Task: estimate the MACE-MPA-0 (machine-learned potential) result for ZrW2Cr2MoN6 (space group P312).
Answer: formation energy -0.48 eV atom⁻¹

Task: estimate the DFT (LDA) result for TiCoSi (space group P21/m).
Answer: DOS within ~0.4 eV of EF 0.758 states/eV per atom

Task: estimate the DFT-HSE06 result for a neutral vacancy on the Ni sublattice (11-fold site) in Ni5TiSi (space group P4/mmm, tetragonal) (28-atom cell).
Answer: DOS within ~0.4 eV of EF 0.262 states/eV per atom

Task: estimate the DFT-PBEsol result for the (10-10) surface of Nb10Ge7 (space group P-31m) (13.4 Å film).
Answer: work function φ 4.64 eV

Task: estimate the SevenNet-0 (machine-learned potential) result for neutral interstitial H in Al5P2Sb3 (space group Imm2, orthorhombic) (30-atom cell, from the pure elements).
Answer: defect formation energy 0.58 eV

Q: What does DFT-r2SCAN give for barium indium oxide(001) surface (space group C2/m, monoclinic) (17.8 Å film)?
A: The surface energy is 1.07 J m⁻².

Q: What does DFT-PBEsol give for ZnCdBeTe3(11-20) surface (space group P3m1, trigonal) (6.4 Å film)?
A: The surface energy is 0.30 J m⁻².

Q: What does DFT (LDA) give for substitutional As on the Te site in Ga2S2Te (space group I4_1md, tetragonal) (1 in 6)?
A: The computed largest gap near EF is 1.296 eV and the computed HOMO-LUMO energy gap ΔEHL is 0.338 eV.

Task: estimate the DFT-r2SCAN result for a neutral vacancy on the Fe sublattice (next to 4 Fe and 4 Mn) in CoFe3Mn (space group I4mm, tetragonal) (25-atom cell, from the pure elements) (remark: doubtful: it includes the strain energy of another functional's geometry).
Answer: defect formation energy 1.66 eV

Task: estimate the DFT-PBEsol result for a (100) film of Rh3Pt7 (about 14 Å thick ({110} on the underlying cubic axes), with Pd for the outermost Pt).
Answer: mean NN distance 2.672 angstrom, geometric thickness (center to center of the outermost atoms) 12.19 angstrom and nearest-neighbor distance between a substituted site and the rest of the film 2.670 angstrom

Task: estimate the DFT-HSE06 result for N substituting for O in BaIn2O4 (space group I41/amd) (1 in 16) (remark: doubtful: it includes the strain energy of another functional's geometry).
Answer: energy of substitution 4.82 eV

Q: What does r2SCAN+SOC give for a neutral vacancy on the C sublattice (next to 1 Hf and 5 Nb) in Nb5HfC4 (space group P-1, triclinic) (30-atom cell)?
A: The DOS within ~0.4 eV of EF is 0.495 states/eV per atom.

Q: What does DFT-PBEsol give for Rh3Y2Si(10-10) surface (space group P6_3/mmc, hexagonal) (9.5 Å film)?
A: The DOS within ~0.2 eV of EF is 0.705 states/eV per atom.

Q: What does BLYP give for substitutional Ga on the Co site in a sheet of PtCoSe4 (1 in 6)?
A: The DOS within ~0.4 eV of EF is 0.833 states/eV per atom.

Task: estimate the vdW-DF2 result for Si substituting for Ge in Hf3Ti2Ge3 (space group P63/mcm) (1 in 12).
Answer: energy of substitution -0.18 eV

Q: What does r2SCAN+rVV10 give for AgRbO2(100) surface (space group Cmcm, orthorhombic) (7.0 Å film)?
A: The computed VBM–CBM gap is 0.66 eV.